Calculated properties

1. barium manganese titanium oxide Ba₂MnTiO₆ (space group R3m, no. 160): r2SCAN mass density 6.01 g cm⁻³, ΔE vs. competing phases -8 meV atom⁻¹, cohesive energy (E_coh) 5.93 eV atom⁻¹
2. SrPd4Sn2 (space group I4/mcm): PBE mass density 8.57 g cm⁻³, cohesive energy (E_coh) 3.92 eV atom⁻¹, total DOS at the Fermi energy 0.42 per eV per atom
3. NaSrN (space group P-62m): r2SCAN mass density 4.10 g cm⁻³, ΔE vs. competing phases 231 meV atom⁻¹, cohesive energy (E_coh) 2.77 eV atom⁻¹
4. Mn₂CoSn intermetallic (space group Pmm2, no. 25): PBE mass density 8.38 g cm⁻³, ΔE vs. competing phases 153 meV atom⁻¹, cohesive energy (E_coh) 3.89 eV atom⁻¹, total DOS at the Fermi energy 0.80 per eV per atom
5. CsAuPb₄ intermetallic (space group I4/mcm, no. 140): r2SCAN mass density 8.27 g cm⁻³, ΔE vs. competing phases 66 meV atom⁻¹, cohesive energy (E_coh) 2.72 eV atom⁻¹, total DOS at the Fermi energy 0.43 per eV per atom
6. sodium gold arsenide Na₅AuAs₂ (space group P6₃/mmc, no. 194): r2SCAN+rVV10 mass density 3.92 g cm⁻³, cohesive energy (E_coh) 2.49 eV atom⁻¹
7. Fr4IBr3 (space group Im-3m): r2SCAN+rVV10 mass density 6.05 g cm⁻³, ΔE vs. competing phases 15 meV atom⁻¹
8. niobium nickel silicide NbNi₂Si₂ (space group I4/mmm, no. 139): r2SCAN+rVV10 mass density 6.98 g cm⁻³, ΔE vs. competing phases 45 meV atom⁻¹, cohesive energy (E_coh) 5.86 eV atom⁻¹, total DOS at the Fermi energy 0.50 per eV per atom
9. cesium lithium indium chloride CsLiInCl₅ (space group P4/nmm, no. 129): r2SCAN+rVV10 mass density 3.56 g cm⁻³, ΔE vs. competing phases 119 meV atom⁻¹, cohesive energy (E_coh) 3.24 eV atom⁻¹
10. calcium manganese silicide CaMnSi₂ (space group Cmcm, no. 63): r2SCAN mass density 3.41 g cm⁻³, ΔE vs. competing phases 35 meV atom⁻¹, cohesive energy (E_coh) 4.10 eV atom⁻¹, total DOS at the Fermi energy 0.44 per eV per atom
11. thallium manganese palladium fluoride Tl₂MnPdF₆ (space group Fm-3m, no. 225): r2SCAN+U mass density 7.32 g cm⁻³, ΔE vs. competing phases 17 meV atom⁻¹
12. zirconium iodide ZrI₂ (space group R-3, no. 148): r2SCAN+D3 mass density 5.57 g cm⁻³, ΔE vs. competing phases 67 meV atom⁻¹
13. LaNb3O6 (space group Immm): r2SCAN mass density 6.64 g cm⁻³, cohesive energy (E_coh) 6.88 eV atom⁻¹, total DOS at the Fermi energy 0.31 per eV per atom
14. Ba2CrOsO6 (space group P63mc): r2SCAN mass density 7.57 g cm⁻³, ΔE vs. competing phases -47 meV atom⁻¹, cohesive energy (E_coh) 5.68 eV atom⁻¹
15. HgBO2 (space group P-1): r2SCAN+rVV10 mass density 7.16 g cm⁻³, ΔE vs. competing phases 16 meV atom⁻¹
16. chromium iron arsenide CrFeAs₂ (space group P2₁/m, no. 11): r2SCAN mass density 6.90 g cm⁻³, ΔE vs. competing phases 56 meV atom⁻¹, cohesive energy (E_coh) 3.67 eV atom⁻¹, total DOS at the Fermi energy 0.52 per eV per atom